According to PBEsol on HSE06 geometries, the tellurium-bismuth pair (Te_Si–Bi_Si) in silicon (charge 0, spin 1/2, about C3v symmetry, nucleus: Bi with 3 Si at 2.62 to 2.63 Å and 1 Te at 3.21 Å, part of the defect, 3.99 Å from the atom with the most spin) (remark: probably depends on the cell's size; rough, as it's sensitive to the k-mesh; the isotropic part lacks core polarization) has a Fermi contact hyperfine coupling of ²⁰⁹Bi of -29.5 MHz and an anisotropic ²⁰⁹Bi hyperfine constant b (A∥ = a + 2b) of 2.73 MHz.